Formula  Symmetry  Case  Functional  Remark  Formation energy [eV]
Zr2FeSi2  C2/m  neutral Fe vacancy, 30-atom cell, from the pure elements  HSE06 hybrid DFT  doubtful: it includes the strain energy of another functional's geometry  0.67
Cr2La2C3  #12  neutral N interstitial, pure-element reservoirs, 28-atom supercell  GGA-PBEsol  -  -0.91
Ni2MoSi2  #127  neutral Si vacancy, pure-element reservoirs, 30-atom supercell  r2SCAN meta-GGA  -  2.30
ZnCu3Ca2Ge4  #115  neutral Ca self-interstitial, pure-element reservoirs, 30-atom supercell  GGA-PBEsol  -  2.71
Ta5Ti2  #139  neutral Ti vacancy, supercell size: 35 atoms, chemical potential limit: Ta-rich  r²SCAN+D3(BJ)  doubtful: the cell's symmetry or starting geometry may have kept it from a lower structure  1.44
AlGa5P3As3  #156  neutral As vacancy (site 2 of 3), pure-element reservoirs, 36-atom supercell  MACE-MPA-0 (machine-learned potential)  -  2.51
LuF3  #221  neutral Li interstitial, supercell size: 32 atoms, chemical potential limit: Lu-rich  r²SCAN+D3(BJ)  doubtful: it includes the strain energy of another functional's geometry  0.76
GaInScN3  #5  neutral Sc-on-In antisite defect (site 1 of 2), pure-element reservoirs, 36-atom supercell  r²SCAN-L  doubtful: it includes the strain energy of another functional's geometry  -4.35